Computed values

We ran r²SCAN on Pd3Ag2AuO6 in P2/m and found that its length of lattice vector a is 4.484 Å, its b lattice parameter is 5.391 Å, its cell parameter along the c axis is 6.952 Å, its density is 8.360 g/cm3, its average nearest-neighbour interatomic distance is 2.045 Å and its cell angle beta (conventional cell) is 101.9 deg.

When zircon-type LuVO4 in I41/amd ([110] axis strained uniaxially by +2%) is calculated with r²SCAN, the length of lattice vector a is 7.038 Å, the cell parameter along the c axis is 6.204 Å, the density is 6.270 g/cm3, the average nearest-neighbour interatomic distance is 1.797 Å, the minimum distance from O to its nearest neighbors is 1.706 Å and the largest O–ligand distance in the first coordination shell is 1.706 Å. When LuVO4 (zircon-type, I41/amd) is measured, the density is 6.266 g/cm³ (single crystal, 296 K, X-ray density, single-crystal X-ray diffraction). When unstrained LuVO4 (zircon, I41/amd) is measured, a = 7.026, c = 6.231 Å.

We ran r²SCAN on AlBN2 in P3m1 (-0.5% biaxial strain in the (0001) plane) and found that its length of lattice vector a is 2.843 Å, its cell parameter along the c axis is 4.656 Å, its density is 3.352 g/cm3, its average nearest-neighbour interatomic distance is 1.639 Å, its minimum distance from Al to its nearest neighbors is 1.792 Å and its largest Al–ligand distance in the first coordination shell is 1.882 Å.

When Sn2PbSSeTe in I4mm is calculated with HSE06, the length of lattice vector a is 4.334 Å, the cell parameter along the c axis is 18.58 Å, the density is 6.502 g/cm3, the average nearest-neighbour interatomic distance is 2.848 Å, the mean bond length at the Pb site for 6-fold coordination is 3.097 Å and the mean bond length at the Sn site for 6-fold coordination is 3.079 Å.

When Mn2RuC6N6 in P-31m is calculated with r²SCAN (remark: not the ground state), the length of lattice vector a is 6.042 Å, the cell parameter along the c axis is 6.718 Å, the density is 2.870 g/cm3 and the average nearest-neighbour interatomic distance is 1.372 Å.

We ran PBEsol on Hf2Ta2C3N in Pmmm and found that its length of lattice vector a is 3.194 Å, its b lattice parameter is 4.466 Å, its cell parameter along the c axis is 6.402 Å, its density is 13.98 g/cm3 and its average nearest-neighbour interatomic distance is 2.217 Å.

When Mg4TaNbN6 in Cm (at 2.5 GPa) is calculated with r²SCAN, the length of lattice vector a is 6.379 Å, the b lattice parameter is 10.52 Å, the cell parameter along the c axis is 4.309 Å, the density is 5.228 g/cm3, the average nearest-neighbour interatomic distance is 2.001 Å and the minimum distance from Nb to its nearest neighbors is 1.911 Å.

When NaAg2InCl6 in R3 is calculated with r²SCAN, the length of lattice vector a is 6.809 Å, the cell parameter along the c axis is 18.15 Å, the density is 3.870 g/cm3 and the average nearest-neighbour interatomic distance is 2.581 Å.

We ran r²SCAN on InAl2N3 in P3m1 and found that its length of lattice vector a is 3.238 Å, its cell parameter along the c axis is 15.93 Å, its density is 4.840 g/cm3 and its average nearest-neighbour interatomic distance is 1.920 Å.

When Mg3TiRh4 in P4/mmm is calculated with r²SCAN, the length of lattice vector a is 4.339 Å, the cell parameter along the c axis is 6.201 Å, the density is 7.573 g/cm3 and the average nearest-neighbour interatomic distance is 2.653 Å.

When Cd2Zn3Se2Te3 in R3m is calculated with r²SCAN, the length of lattice vector a is 4.320 Å, the cell parameter along the c axis is 53.22 Å, the density is 5.569 g/cm3 and the average nearest-neighbour interatomic distance is 2.588 Å.

When calcite (CaCO3) (biaxial ε∥ = +2.25%, (10-10) plane) is calculated with r²SCAN, the length of lattice vector a is 4.972 Å, the cell parameter along the c axis is 17.34 Å, the density is 2.631 g/cm3, the average nearest-neighbour interatomic distance is 1.509 Å, the minimum distance from Ca to its nearest neighbors is 2.371 Å and the largest Ca–ligand distance in the first coordination shell is 2.397 Å. In the lab, unstrained CaCO3 (calcite, R-3c) shows a = 4.99, c = 17.1 Å. In the lab, unstrained CaCO3 (trigonal (marble), R-3c) shows a density of 2.71 g/cm³.